According to r2SCAN, hexagonal Hf5Al3C (P63/mcm) has a states at the Fermi level per eV per atom of its element (Hf 5d) of 0.91, a states at the Fermi level per eV per atom of its element (Al 3p) of 0.29 and a states at the Fermi level per eV per atom of its element (C 2p) of 0.23.
At the r2SCAN level, rhombohedral Ti2ZnN (R-3m) shows a states at the Fermi level of 0.61 per eV per atom.
According to r2SCAN, orthorhombic MnAl (Pmma) has a mean Bader basin volume (Mn) of 15.7 Å³ and a mean Bader basin volume (Al) of 12.2 Å³.
According to r2SCAN, monoclinic HfZrFeGe2 (C2/m) has a nearest neighbours (Fe–Ge) of 2.33 Å, a nearest neighbours (Hf–Ge) of 2.74 Å and a nearest neighbours (Zr–Ge) of 2.77 Å.